At the HISS+SOC level, Hg4Pb2Se3S3 (P1, #1) (remark: doubtful: it relaxed to a cell whose proportions differ from the given one's by over 8%) shows a theoretical smallest direct gap of 2.306 eV.